r2SCAN+rVV10 run on Cs3Bi2ScS6 (space group C2/m) finished: n(S 3p) per atom summed over filled states = 4.9, DOS-weighted average of E − E_VBM over occupied S 3p states = -1.84 eV